Computed values

Within HSE06, orthorhombic HfN₄Sc₃ in Cmmm is found to have a D(E) averaged from about 0.4 eV below to about 0.4 eV above EF of 0.131 states/eV per atom. The (010) surface plane of monoclinic As₂In₅Sb₃ in Cm (6.7 Å thin film) was studied in LDA, where its valence band maximum below the vacuum level equals 4.9 eV. Within GGA-PBEsol, the (11-20) surface plane of AlB2-type B₂Cr in P6/mmm (5.9 Å thin film) is found to have a D(E) averaged from about 0.2 eV below to about 0.2 eV above EF of 0.412 states/eV per atom, an electron spin polarization in an energy window around EF of -11.16 % and a highest spin moment of any atom of 0.630 Bohr magnetons. Within HSE06, the (10-11) surface of Ti10Sn7 in P-31m (8.7 Å film) (remark: doubtful: it includes the strain energy of another functional's geometry) is found to have an E_surf of 1.5 J/m^2. The (001) surface of AgCu in P21/m (17.9 Å film) was studied in GGA-PBEsol, where its work function Φ equals 4.5 eV. Within GGA-PBEsol, Zn substituting for Cu (site 1 of 4) in Mg3ZrCu8 in P3m1 (1 in 24) is found to have an energy of substitution of -0.3 eV. Within r²SCAN, the In_{Ta} defect in L21 AlCo₂Ta (sublattice concentration 1/8) is found to have a cell length a of 5.926 Å, an average of the 8 shortest interatomic distances from the doping site of 2.630 Å and a change in average atomic volume of 0.248 %. rhombohedral InSe₃Y in R3m was studied in rVV10, where its E_form equals -1.2 eV/atom. The (001) surface of YAu2 in I4/mmm (4.5 Å film) was studied in HSEsol, where its work function Φ equals 4.5 eV. A neutral Rh vacancy in CaRh4P3 in P4/mmm (32-atom cell) was studied in HSE06, where its D(E) averaged from about 0.4 eV below to about 0.4 eV above EF equals 0.284 states/eV per atom. Within r2SCAN+SOC, the Zn_{Ga} defect in orthorhombic GaIrSc in Pnma (sublattice concentration 1/8) is found to have a D(E) averaged from about 0.4 eV below to about 0.4 eV above EF of 0.511 states/eV per atom. Within PET-OMAD-S (machine-learned potential), the neutral Vac_{Ba} defect (next to 11 Ba and 1 La) in tetragonal Ba₈La in I4/mmm (in the lanthanum-rich limit, using a cell of 27 atoms) (remark: doubtful: it relaxed to a cell whose proportions differ from the given one's by over 8%) is found to have a defect formation enthalpy ΔHf of 1.0 eV. Within TM, Ru substituting for Sr (4-fold site) in SrHfO3 in Cmcm (1 in 8) (remark: doubtful: it includes the strain energy of another functional's geometry) is found to have an energy of substitution of 8.9 eV. AgCrSnSe4 in Imma was studied in GGA-PBEsol, where its net spin moment equals 0.4 μB per atom. The (11-20) surface plane of rhombohedral AmF₂O₂Rb in R-3m (8.5 Å thin film) was studied in LDA+U, where its EA equals 3.6 eV. Within r²SCAN, the (0001) surface plane of rhombohedral Ir₃Ta in R-3m (11.1 Å thin film) is found to have a work function Φ of 5.4 eV.